[OFR2] AlHf2N MAX phase (P63/mmc), neutral native N interstitial (N_{i}), 32-atom supercell, referenced to the pure elements (remark: doubtful: it includes the strain energy of another functional's geometry): defect formation energy = -0.93 eV
[r2SCAN+SOC] La2Au6Al (P-3m1), (11-20) surface, 6.3 Å film: density of states within about 0.2 eV of the Fermi level = 0.479 states/eV per atom
[DFT (r2SCAN)] Al8La3Sr (P3m1), Zn on the Al site (Zn_{Al}) (site 1 of 4), 1 out of 24: lattice constant a = 5.788 Å, lattice constant c = 9.352 Å, mean distance from the doped site to its 6 nearest neighbours = 2.855 Å, change in volume per atom = -0.357 %
[DFT-PBEsol] Nb2FeGa3 (P63/mmc), (10-10) surface, 4.4 Å film: surface energy = 1.89 J/m2